First-principles data

Neutral Cu in an interstitial position (Cu_i) in Br2 Co1 H4 O2 (space group C2/m) (supercell size: 27 atoms) was studied in PBEsol, where its net spin magnetic moment per cell equals 8 μ_B and its largest single-site spin moment (m_max) equals 2.270 μ_B.

Within HSE12s, Ba1 Ga1 Mn1 Pd1 (space group Cm) is found to have a magnetic moment of 1.08 μ_B/atom.